Task: estimate the DFT-HSE06 result for an O vacancy with added H near the interface of SiO2 on the polar faces of 4H-SiC (5.0 Å into the amorphous SiO2 from interface 1, the Si face (0001) of 4H-SiC against SiO2) (remark: one site in one model).
Answer: net spin moment of the cell at charge -1 0.00 μB, shortest interatomic distance from the H atom to a bonded neighbour, Si, charge state -1 1.493 Å and q_IAO(H), charge state -1 -0.18 e

Q: What does DFT-HSE06 give for V_Ga + H near the Al2O3/GaN(0001) interface (3.4 Å from the Al2O3/Ga-face GaN(0001) interface (interface 1), on the GaN side) (remark: one site in one model; the defect moves or rebonds away from this site)?
A: The net spin moment of the cell at charge +5 is 1 μB, the shortest interatomic distance from the H atom to a bonded neighbour, N, charge state +5 is 1.014 Å, the q_IAO(H), charge state +5 is 0.28 e and the maximum Hirshfeld spin moment on a single atom (N), charge state +5 is 0.33 μB.

Q: What does DFT-HSE06 give for a regular Si–Si bond carrying 2 additional Cl atoms, near the SiO2/Si(001) interface (structural model 2) (in the silicon, 1.9 Å away from interface 1) (remark: one site in one model; the defect moves or rebonds away from this site)?
A: The net spin moment of the cell at charge -1 is 1 μB and the maximum Hirshfeld spin moment on a single atom (Si), charge state -1 is 0.35 μB.

Task: estimate the rev-vdW-DF2 on r2SCAN+rVV10 geometries result for one He atom on free-standing graphene with a 16-atom hole (four rings, fused as in pyrene) whose 10 rim atoms each carry one F (bound by physisorption) (remark: the spin state depends on the k-mesh).
Answer: total spin moment Ms 0.00 μB

Task: estimate the DFT-HSE06 result for N on O's site with added H near the interface of amorphous Al2O3 on ZnO(11-20) (distance from interface 1 into the ZnO: 2.3 Å) (remark: one site in one model; the passivant doesn't stay bonded at the defect).
Answer: net spin moment of the cell at charge +3 1 μB and maximum Hirshfeld spin moment on a single atom (N), charge state +3 0.64 μB

Task: estimate the DFT-HSE06 result for interstitial H near the Si(001)/Al2O3 interface (within amorphous Al2O3, 1.0 Å from interface 2 (Si (001), lower face, against Al2O3), bonding to 1 O for Q = +1 and to 1 Si for Q = -1) (remark: one site in one model).
Answer: net spin moment of the cell at charge +1 0.00 μB, shortest interatomic distance from the H atom to a bonded neighbour, O, charge state +1 0.991 Å and q_IAO(H), charge state +1 0.41 e

Task: estimate the HSE06+D3(BJ) result for an O vacancy with added N near the interface of amorphous Al2O3 on monolayer MoS2 (1.5 Å into the amorphous Al2O3 from interface 1) (remark: one site in one model; its depth differs with its charge).
Answer: net spin moment of the cell at charge +1 0.00 μB, shortest interatomic distance from the N atom to a bonded neighbour, S, charge state +1 1.524 Å and q_IAO(N), charge state +1 -0.99 e

Q: What does DFT-HSE06 give for an N dangling bond (backed by two Si) with added F near the interface of Si3N4 on the polar faces of GaN (interface 1 between GaN (Ga face, (0001)) and amorphous Si3N4, 2.7 Å into the Si3N4) (remark: one site in one model; the passivant doesn't stay bonded at the defect; the defect moves or rebonds away from this site)?
A: The net spin moment of the cell at charge -1 is 1 μB, the shortest interatomic distance from the F atom to a bonded neighbour, Ga, charge state -1 is 1.789 Å, the q_IAO(F), charge state -1 is -0.55 e and the maximum Hirshfeld spin moment on a single atom (N), charge state -1 is 0.68 μB.